compound	symmetry	system	theory	result
rhombohedral MnK$_{2}$GeF$_{6}$	R$\bar{3}$	-	PET-OMat-S (machine-learned potential)	volume per atom 16.3 Å3/atom
rhombohedral Zn$_{4}$CdMg$_{2}$O$_{7}$	R3m	-	MACE-MPA-0 (machine-learned potential)	G$_{VRH}$ 38.50 GPa; polycrystalline Young's modulus (Hill) 103.9 GPa; C11 176.9 GPa; C12 82.97 GPa; C13 74.83 GPa; C33 214.6 GPa
monoclinic C$_{6}$H$_{6}$IP	P2$_{1}$/m	-1.6% uniaxial strain along [010]	rVV10	CBM effective mass 1.17 m₀
full-Heusler AlCo$_{2}$Mn	-	-1.5% biaxial strain in the (001) plane	DFT-LDA	local orbital moment on the most magnetic species 0.026 Bohr magnetons